{"formula": "reaction Ir(EtCp)(CO)2* → Ir(EtCp)(CO)* + CO* on Ir(111) precovered with 1.9 (EtCp) per nm²", "case": "1.61 nm² surface supercell", "xc": "r²SCAN+rVV10//rev-vdW-DF2", "remark": "the same calculation in rev-vdW-DF2 missed its lab check on clean surfaces' barriers; it binds differently on the clean surface", "ΔETS relative to the clean surface (gas-phase reference for both) [eV]": 0.85}
{"formula": "monoclinic HfO2", "case": "Sc atom occupying a Hf lattice site complexed with a W atom occupying a Hf lattice site, charge +2, spin 1/2, about C1 symmetry, nucleus: O with 3 Hf at 2.04 to 2.18 Å, 2.74 Å from the atom with the most spin", "xc": "HSE06 hybrid DFT", "remark": "the sign means little, as η is near 1", "¹⁷O CQ [MHz]": -1.40, "asymmetry parameter of the electric-field-gradient (EFG) tensor": 0.97}
{"formula": "wurtzite AlN", "sg": "P63mc", "case": "Zr atom occupying an Al lattice site complexed with a missing Al atom, q = -2", "xc": "r2SCAN meta-GGA", "remark": "such values missed their lab check", "initial-state N 1s core-level binding energy shift relative to the pristine crystal for an atom 1.6 Å from the defect center [eV]": -1.73, "initial-state N 1s core-level binding energy shift relative to the pristine crystal for an atom 1.8 Å from the defect center [eV]": -1.35, "mean initial-state N 1s binding energy shift of 2 atoms at 2.7 Å from the defect centre, relative to the pristine crystal [eV]": -0.81, "mean initial-state N 1s binding energy shift of 2 atoms at 3.0 Å from the defect centre, relative to the pristine crystal [eV]": -2.55, "initial-state N 1s core-level binding energy shift relative to the pristine crystal for an atom 3.5 Å from the defect center [eV]": -0.78, "initial-state N 1s core-level binding energy shift relative to the pristine crystal for an atom 4.1 Å from the defect center [eV]": -0.93}
{"formula": "zincblende InP", "case": "C atom occupying a P lattice site complexed with a Cd atom occupying an In lattice site, charge -1, spin 1/2, about C3v symmetry, nucleus: In with 4 P at 2.55 to 2.57 Å, 6.57 Å from the atom with the most spin, mean of 3 alike", "xc": "DD-PBE0 on HSE06 geometries", "remark": "the isotropic part lacks core polarization", "¹¹⁵In isotropic hyperfine constant [MHz]": 7.67, "¹¹⁵In anisotropic HF coupling A_aniso (A∥ = A_iso + 2A_aniso) [MHz]": 3.81}
{"formula": "hydroxylated rutile SnO2(110) with 4.7 terminal OH and 4.7 bridging OH per nm²", "case": "reaction O-H* + InMe3 → O-InMe2* + CH4 (first ligand exchange), surface cell area 1.29 nm²", "xc": "r²SCAN+rVV10", "remark": "other bonds change too; sensitive to the slab's thickness", "d(H–C) at the TS (bond formed) [Å]": 1.55, "d(In–O) at the TS (bond formed) [Å]": 2.20, "R(O-H) in the transition-state geometry, bond broken [Å]": 1.15, "R(In-C) in the transition-state geometry, bond broken [Å]": 2.37, "lower limit of the transition-state imaginary frequency [cm-1]": 664}
{"formula": "substitutional N on the O site in amorphous Ga-Zn-O (Ga:Zn = 2:1)", "case": "mean over 7 sites with 3 Ga around the defect's anion, Fermi level at the conduction band minimum, against ½N2 and ½O2", "xc": "HSE06 hybrid DFT", "remark": "a learned potential made the glass; not checked against measurements, and a related check on crystals missed; a single hole may be bound too weakly", "formation energy in charge state 0 [eV]": 4.51}
{"formula": "product complex of the gas-phase ligand exchange Rh(hfac)(CO)2 + Al(CH3)2Cl → RhCl(CO)2 + Al(hfac)(CH3)2", "case": "singlet; hfac: hexafluoroacetylacetonate", "xc": "ωB97X-D3(BJ)", "d(Al–O) for the bond formed by the reaction [Å]": 1.88, "Al–O Mayer BO (bond made in the reaction)": 1.29}
{"formula": "Al adatom at a close-packed Ni(100) step", "xc": "transition-state theory on RPBE", "remark": "the same calculation in r2SCAN+rVV10 missed its lab check on barriers; the prefactor is assumed, and may be tenfold off", "rate constant k(25 °C) per path for descent of the step by the exchange mechanism [s⁻¹]": 140, "rate constant k(100 °C) per path for descent of the step by the exchange mechanism [s⁻¹]": 19000, "rate constant k(250 °C) per path for descent of the step by the exchange mechanism [s⁻¹]": 5.5e+06, "rate constant k(400 °C) per path for descent of the step by the exchange mechanism [s⁻¹]": 1.3e+08}
{"formula": "wurtzite GaN", "sg": "P63mc", "case": "Si on Ga's site next to a vacancy of Ga, charge -1, C1 symmetry, local vibrational mode: the 6th highest of 6 found about its light atoms, in a phonon gap", "xc": "r2SCAN meta-GGA", "remark": "its lab check passed, but had no case like this; the defect has a further local mode, which wasn't calculated", "harmonic vibrational frequency shift on substituting ³⁰Si for the defect's ²⁸Si [cm-1]": -6.2}
{"formula": "c-Si", "case": "substitutional S dopant complexed with a substitutional Sb dopant, charge 0, spin 1/2, about C3v symmetry, nucleus: Si with 4 Si at 2.36 to 2.37 Å, 5.87 Å from the atom with the most spin, mean of 6 alike", "xc": "HSE06 hybrid DFT", "remark": "the cell is far too small for this state; the isotropic part lacks core polarization", "smallest-magnitude principal value of the ²⁹Si hyperfine tensor [MHz]": -20.0, "middle principal silicon-29 HFC value by magnitude [MHz]": -20.4, "²⁹Si principal hyperfine coupling constant of largest magnitude [MHz]": -21.6}
{"formula": "cubic AlAs", "case": "C atom occupying an As lattice site complexed with an O atom occupying an As lattice site, charge 0, Cs symmetry, local vibrational mode: the 2nd highest of 12 found about its light atoms", "xc": "RPBE at r²SCAN's lattice", "remark": "further local modes may be missing", "vibrational wavenumber in the harmonic approximation using a cell with 64 sites and a single k point [cm-1]": 613}
{"formula": "TaI5(ads) → TaI4(ads) + I(ads) on Al3Ta(110) (Al termination, H precoverage 17.2 nm⁻²)", "case": "1.4 nm² surface supercell", "xc": "rev-vdW-DF2", "remark": "this method missed its lab check on clean surfaces' barriers; the surface itself rearranges; the search may have missed a lower arrangement of the layer; may include a further rebuilding of the surface; any barrier to entering the layer is left out", "apparent activation energy relative to the gas-phase reactant [eV]": -1.87}